{"formula": "MgZn7Se8", "sg": "F-43m", "case": "P on Mg's site, an ordered alloy", "xc": "r2SCAN with HSE06 band edges", "highest stable charge state [e]": 3, "lowest value of q among the stable charge states [e]": -1}
{"formula": "loss of one H atom from adsorbed H₂O to the Mo(321) surface, leaving OH* and H*, at a (CH₃)₃CN precoverage of 3.0 per nm²", "case": "in-plane cell area 1.67 nm²", "xc": "optB88-vdW//rev-vdW-DF2", "remark": "the same calculation in rev-vdW-DF2 missed its lab check on clean surfaces' barriers; the layer rearranges into a lower form than its reference; the layer has a lower arrangement that the search missed; counts from the reactant's rearranged layer; the top may be too high, as its layer is in a higher form than the reactant's; the search may have missed a lower arrangement of the layer", "activation energy from the adsorbed reactant [eV]": 0.42}
{"formula": "bare (1̄11) surface of monoclinic HfO₂", "case": "ligand transfer O* + TaF5 → O-TaF4* + F*, which hands F to a top Hf atom (originally bonded to 6 O), surface area of 1.31 nm² per cell", "xc": "transition-state theory on RPBE//r2SCAN+rVV10", "remark": "not checked against measurements; a higher saddle may lie on the way", "log10 of the rate constant (s⁻¹) from the adsorbed state at 150 °C": -1.0, "log10 of the rate constant (s⁻¹) from the adsorbed state at 250 °C": 1.4, "log10 of the rate constant (s⁻¹) from the adsorbed state at 350 °C": 3.1}
{"formula": "3C-CSi", "case": "substitutional silver on the silicon site, 3C polytype, charge +1, spin 1, about C3v symmetry, nucleus: Si with 4 C at 1.87 to 1.89 Å, 3.76 Å from the atom with the most spin, mean of 3 alike", "xc": "PBEsol on HSE06 geometries", "remark": "the isotropic part lacks core polarization", "A_iso(²⁹Si) [MHz]": -1.52, "²⁹Si dipolar hyperfine coupling T (A∥ = a_iso + 2T) [MHz]": -0.37}
{"formula": "O-vacancy complex with 2 N in place of 2 neighboring O, near the interface between amorphous La₂O₃ and the amorphous SiO₂ beneath it", "case": "depth in a-La₂O₃ = 0.5 Å, relative to interface 1", "xc": "HSE06", "remark": "one site in one model; this method missed its lab check", "isotropic HFCC (14N) of the atom with the largest spin population, charge state +3 [MHz]": 19.2}
{"formula": "AlN", "case": "defect pair of substitutional germanium on the aluminum site and substitutional hafnium on the aluminum site, charge -1, spin 1/2, about Cs symmetry, nucleus: N with 3 Al at 1.86 to 1.89 Å and 1 Hf at 2.11 Å, 2.11 Å from the atom with the most spin, mean of 2 alike", "xc": "HSE06", "Np↑ − Np↓ in the atom's PAW sphere [electrons]": 0.011}
{"formula": "OZn", "case": "substitutional rhodium on the zinc site, charge 0, spin 3/2, about C3v symmetry, nucleus: O with 4 Zn at 1.96 to 1.98 Å, 4.99 Å from the atom with the most spin, mean of 3 alike", "xc": "HSE06", "¹⁷O HFC principal value Aii (lowest in magnitude) [MHz]": -0.64, "principal component of A(¹⁷O) with the second-largest magnitude [MHz]": -0.64, "oxygen-17 hyperfine interaction tensor eigenvalue farthest from zero [MHz]": -1.22, "core spin-polarisation contribution to A_iso(¹⁷O) [MHz]": 0.08}
{"formula": "α-AlF₃ (112̄0)", "case": "ligand transfer F* + AlCl(CH3)2 → Cl* + AlF(CH3)2, which hands Cl to a top Al atom (originally bonded to 5 F), surface area of 1.39 nm² per cell", "xc": "r2SCAN+rVV10", "d(Cl–Al) of the new bond in the product [Å]": 2.10}
{"formula": "reaction Ru(dmpd)2* + O* → Ru(CH3C(CH2)CHC(CH2)CH2)(dmpd)* + OH* on Ru(10-15) precovered with 5.9 O per nm²", "case": "1.69 nm² cell, dmpd: 2,4-dimethylpentadienyl", "xc": "optB88-vdW//rev-vdW-DF2", "remark": "the same calculation in rev-vdW-DF2 missed its lab check on clean surfaces' barriers; the layer rearranges into a higher form than its reference, and a lower one may exist; the search may have missed a lower arrangement of the layer", "activation energy relative to the separately adsorbed reactants [eV]": 1.35}
{"formula": "GaN", "case": "defect pair of substitutional silicon on the gallium site and hydrogen in an interstitial position, M_tot = 1 μ_B at q = +1, M_tot = 0 μ_B at q = 0", "xc": "HISS", "remark": "one charge is never the lowest (negative U); the pair isn't bound at some charges", "ΔQ (+1/0) [amu^½ Å]": 1.94, "largest atomic displacement between the +1 and 0 charge states [Å]": 0.30}
{"formula": "Hf substituting for one Sc atom at a depth of 2.6 Å in Sc-terminated ScSi(010)", "case": "unit-cell axes c < a < b", "xc": "rev-vdW-DF2", "remark": "this method missed its lab check on pure metals", "reaction energy ΔE for host + Hf(s) → Hf-substituted host + Sc(s) [eV]": 0.18}
{"formula": "Hf₀.₅Zr₀.₅O₂ in the polar orthorhombic Pca2_1 phase", "case": "Hf₁₆Zr₁₆O₆₄ SQS (one configuration), (101) film strained biaxially by +3%, collective polarization reversal, anions crossing the cation planes, Pbcm-mediated", "xc": "r2SCAN+rVV10", "remark": "not checked against measurements", "activation barrier for ferroelectric switching [meV per formula unit]": 195.2, "spontaneous polarization Ps (half the switched charge along c) [μC/cm²]": 74.1, "spontaneous polarization along the film normal [μC/cm²]": 52.0}
{"formula": "interstitial B at the Σ5 (310)[001] symmetric tilt grain boundary in CsCl-type NiAl", "case": "0 K tensile test normal to the grain boundary with no lateral cell relaxation, one B atom for every 0.52 nm² of boundary, 112-site bicrystal model measuring 5.7 Å in its narrowest direction with a boundary every 13 Å", "xc": "PBEsol", "remark": "not checked against measurements; too small to tell from the scatter between runs", "change in ideal tensile strength relative to the clean grain boundary [%]": 3.6}
{"formula": "a-InGaZnO (In:Ga:Zn = 1:1:2)", "case": "O atom (neighbours Zn at 1.96 Å (which has 3 O), Ga at 2.03 Å (3 O), In at 2.13 Å (5 O), Zn at 2.19 Å (4 O); 2.96 Å from the defect) at an O vacancy (charge 0; the missing O was bonded to 2 In, 1 Ga and 1 Zn; nearest metals Ga at 1.6 Å, In at 1.9 Å, Zn at 2.3 Å, In at 2.7 Å and Ga at 3.0 Å)", "xc": "HSE06 ΔSCF on r2SCAN geometries", "remark": "not checked against measurements; a learned potential made the glass; includes a lasting rearrangement of the glass", "EB(O 1s) − ⟨EB(O 1s, defect-free film)⟩ [eV]": 0.10}
{"formula": "Ga_As near the pseudomorphic In₀.₅Ga₀.₅As/InP(001) heterointerface", "case": "z = 1.0 Å into In₀.₅Ga₀.₅As, with z = 0 at interface 1, site surrounded by 1 Ga and 3 In nearest neighbours", "xc": "HSE06", "remark": "one site in one model; one charge is only metastable; this method missed its lab check", "ε(-1/-2) − E_VBM, In₀.₅Ga₀.₅As [eV]": 0.86, "conduction band minimum of In₀.₅Ga₀.₅As minus the (-1/-2) charge transition level [eV]": -0.35, "ε(-1/-2) − E_VBM, InP [eV]": 1.33, "conduction band minimum of InP minus the (-1/-2) charge transition level [eV]": -0.01}
{"formula": "Pt deposition on an Pt(111) substrate by thermal ALD with sequential exposures to Pt(CH₃)₂(CO)₂ and then N₂H₄", "case": "doses: 10 Pa for 2 s then 100 Pa for 10 s, with 5 s purges", "xc": "a mean-field microkinetic model on RPBE//rev-vdW-DF2 (worse than guessing on published processes)", "remark": "this model missed its lab check; the model has no sink for the precursor's carbon, so any that stays limits growth", "low-temperature edge of the ALD window for temperatures scanned from 50 to 400 °C [°C]": 350}
{"formula": "hydroxylated monoclinic ZrO2(001), with 7.5 bridging OH per nm²", "case": "C atom (in C4H10Al; bonded to 2 H, C and Al; one of 2 alike) of the adsorbed product of the step O-H* + AlEt3 → O-AlEt2* + C2H6, coverage 0.93 per nm²", "xc": "r2SCAN ΔSCF on r2SCAN+rVV10 geometries", "remark": "not checked against measurements; the product may have lower forms", "core-level shift (CLS) of C 1s relative to carbon bonded to 2 H, one C and one Al in the free AlEt3 molecule [eV]": -1.36, "C 1s ΔBE (initial state) relative to C bonded to Al, C and 2 H in gaseous AlEt3 [eV]": -0.42, "final-state relaxation contribution to the C 1s XPS shift relative to C bonded to 2 H, C and Al in the gas-phase AlEt3 molecule [eV]": -0.94}
{"formula": "product complex of the gas-phase ligand exchange Pt(CH3)2(cod) + AlH(CH3)2 → PtH(CH3)(cod) + Al(CH3)3", "case": "singlet; cod: 1,5-cyclooctadiene", "xc": "r2SCAN-D4//ωB97X-D3(BJ)", "remark": "not checked against measurements", "H_rel (298 K, separated reactants as zero) [kJ/mol]": -97.6}
{"formula": "Si(100)-(2×1), with one NH2 and one H on each dimer, and every NH2 on the same side of the row", "case": "C atom (bonded to 3 H and Ga; one of 3 alike) of intact adsorbed GaMe3, coverage 0.85 per nm²", "xc": "PBEsol ΔSCF on r2SCAN+rVV10 geometries", "remark": "not checked against measurements", "C 1s core-level shift relative to C bonded to 3 H and Ga in gas-phase GaMe3 [eV]": -2.23}
{"formula": "solution-phase reaction H₂O + SiH₃(OH) → SiH₂(OH)₂ + H₂ (solvent: water)", "case": "1 M undissociated species in pure water, implicit solvent only", "xc": "PBE0-D3(BJ)/SMD//B3LYP-D4", "remark": "checked against only a few measurements", "Gibbs free energy change for the reaction at 25 °C [kJ/mol]": -76.9}
{"formula": "amorphous In-Ga-Zn oxide (In:Ga:Zn = 3:2:1)", "case": "In atom (with a share of the trapped electrons; neighbours O at 2.11, 2.13 and 2.18 Å; nearest metal In at 2.88 Å; 3.01 Å from the defect) at interstitial H (charge -1; as a hydroxyl; nearest metals Ga at 2.6 Å, In at 2.7 Å, In at 2.8 Å, In at 3.0 Å and In at 3.4 Å)", "xc": "r2SCAN ΔSCF", "remark": "not checked against measurements; a learned potential made the glass; it may ionize in a larger cell; metals trap two of the electrons, and in HSE06 such forms are almost never as stable as charge +1; without the cell's charged background, about 0.2 eV higher per unit of positive charge", "EB(In 3d) − ⟨EB(In 3d, defect-free film)⟩ [eV]": -0.87}
{"formula": "amorphous In-Ga oxide (In:Ga = 3:1)", "case": "In atom (bonded to 5 O; 3.79 Å from the defect) at an O vacancy (charge 0; the missing O was bonded to 3 In; nearest metals In at 1.6 Å, In at 1.8 Å, In at 2.3 Å, Ga at 3.6 Å and In at 3.8 Å)", "xc": "r2SCAN", "remark": "not checked against measurements; a learned potential made the glass; with the core hole its sign may differ", "initial-state chemical shift of the In 1s binding energy from its mean in the defect-free film [eV]": -0.21, "initial-state In 1s core-level shift (CLS) from the same atom's binding energy in the pristine structure [eV]": 0.17}
{"formula": "gaseous MoCl2(OEt)", "case": "name: dichloro(ethoxo)molybdenum", "xc": "G0W0@ωB97X-D3(BJ)//ωB97X-D3(BJ)", "remark": "not checked against measurements", "negative of the energy of occupied level 7 relative to vacuum, counted from the highest, degenerate levels grouped [eV]": 12.2, "negative of the energy of occupied level 8 relative to vacuum, counted from the highest, degenerate levels grouped [eV]": 12.2, "negative of the energy of occupied level 9 relative to vacuum, counted from the highest, degenerate levels grouped [eV]": 12.6, "negative of the energy of occupied level 10 relative to vacuum, counted from the highest, degenerate levels grouped [eV]": 12.6, "negative of the energy of occupied level 11 relative to vacuum, counted from the highest, degenerate levels grouped [eV]": 13.0, "negative of the energy of occupied level 12 relative to vacuum, counted from the highest, degenerate levels grouped [eV]": 13.1}
{"formula": "the aqueous cleavage of the Ti-O bond of TiF3-OTi(OH)3 (a cluster model of TiO2) by HCl", "case": "3 further explicit waters, etchant at 1 mol/L, its parts already together, a path on which the metal first binds the new group", "xc": "ωB97M-V/C-PCM//B3LYP-D4", "remark": "this method missed its lab check; includes the metal's uptake of water; the metal may hold too few waters; forms with a further bridge, which can be much lower, were left out", "ΔG(separated reactants → reactant complex) at 25 °C [kJ/mol]": -64.3, "free energy of the Ti–Cl bond-forming transition state TS1 relative to the isolated reactants at 25 °C [kJ/mol]": -49.2, "ΔG for forming the first intermediate, with the bond unbroken and a new non-water ligand on the metal, from the separate reactants at 25 °C [kJ/mol]": -78.4, "free energy of the hydrogen-transfer transition state TS2 with respect to the isolated reactants at 25 °C [kJ/mol]": -18.7, "relative Gibbs energy of TS3 (Ti-O scission, 25 °C, separated reactants = 0) [kJ/mol]": -13.5}
{"formula": "interstitial H near the interface of HfO₂/SiO₂ on Si(001)", "case": "1.4 Å into the amorphous SiO2 from interface 1, the upper (001) face of Si against SiO2, bonded to 2 Si at charge +1, bonded to 1 Si at charge -1, Fermi level at the VBM of Si, against H2 molecules", "xc": "HISS", "remark": "one site in one model; its depth differs with its charge; not checked against measurements", "formation energy of the +1 charge state [eV]": 0.35}
{"formula": "CrO₂(N(CH₃)₂)Cl + SiH₃Cl channel of the bimolecular gas-phase CrO₂Cl₂ + SiH₃N(CH₃)₂ reaction", "xc": "transition-state theory with Eckart tunneling on ωB97M-V//ωB97X-D3(BJ)", "remark": "not checked against measurements", "base-10 logarithm of the high-pressure-limit probability of reaction per collision at 100 °C": -11.2, "base-10 logarithm of the high-pressure-limit probability of reaction per collision at 200 °C": -10.3, "base-10 logarithm of the high-pressure-limit probability of reaction per collision at 300 °C": -9.7, "base-10 logarithm of the high-pressure-limit probability of reaction per collision at 400 °C": -9.2}
{"formula": "α-cristobalite SiO2(101) with 4.9 single silanols per nm²", "case": "band of the bend of OH bonded to Mg and Si (mixed with the Si-O stretch of OH bonded to Mg and Si; the lower in wavenumber of 2 such; one mode per cell) at the reacting site after the step Mg-O-H* + HfCl4 → Mg-O-HfCl3* + HCl (earlier: MgCp2 binds at O-H and loses Cp as CpH, then H2O replaces the grafted group's Cp with OH, releasing CpH), 1.6 nm² cell", "xc": "r2SCAN+rVV10", "remark": "not checked against measurements; the product may have lower forms", "out-of-plane IR intensity per cell [km/mol]": 11}
{"formula": "a-InGaZnO (In:Ga:Zn = 2:1:3)", "case": "Zn atom (bonded to 3 O; to 4 O without the defect; 1.94 Å from the defect) at an O vacancy (charge 0; the missing O was bonded to 1 In and 3 Zn; nearest metals In at 1.4 Å, Zn at 1.9 Å, Zn at 2.0 Å, Zn at 2.2 Å and Zn at 3.2 Å)", "xc": "r2SCAN", "remark": "such values missed their lab check; a learned potential made the glass", "⁶⁷Zn NMR quadrupolar coupling parameter C_Q [MHz]": -15.8, "electric field gradient asymmetry parameter": 0.59}
{"formula": "CH2NCH adsorbed on Si-terminated IrSi(011) (axes b < a < c) precovered with 7.6 Si per nm²", "case": "1.57 nm² cell", "xc": "optB88-vdW//rev-vdW-DF2", "remark": "the same calculation in rev-vdW-DF2 missed its lab check on clean surfaces", "ΔE_form with CH₄, NH₃ and H₂ gases as the energy reference [eV]": 1.39, "shift in adsorption energy vs. the clean surface (positive if weaker) [eV]": -1.14}
{"formula": "amorphous In-Ga oxide (In:Ga = 1:1)", "case": "O atom (bonded to 1 In and 2 Ga; 3.38 Å from the defect) at an O vacancy with one H 2.1 Å away (charge -1; as H on metal; the missing O was bonded to 3 Ga; the metals nearest to the vacant site are Ga at 1.7 Å, In at 1.7 Å, Ga at 2.7 Å, Ga at 3.3 Å and Ga at 3.4 Å)", "xc": "r2SCAN", "remark": "such values missed their lab check; a learned potential made the glass; metals trap two of the electrons, and in HSE06 such forms are almost never as stable as charge +1; includes a lasting rearrangement of the glass", "¹⁷O QCC (C_Q) [MHz]": 5.63, "electric field gradient asymmetry parameter": 0.55}
{"formula": "a bilayer of GaSe-type Ga2SSe (Se-Ga-Ga-S from the bottom) on HfS2 sliding from AbC AccA to AbC BaaB stacking", "case": "sites lettered from the bottom, anions in capitals, strained to a common lattice", "xc": "LDA", "remark": "not checked against measurements", "peak shear stress between the layers when sliding away from AbC AccA stacking [MPa]": 415}
{"formula": "Rh(acac)3 adsorbate on the (111) face of Rh bearing an adlayer of 15.9 zinc atoms per square nanometer", "case": "1.57 nm² cell, acac: acetylacetonate", "xc": "rev-vdW-DF2", "remark": "this method missed its lab check on clean surfaces; it binds differently on the clean surface", "shift in adsorption energy vs. the clean surface (positive if weaker) [eV]": 1.94}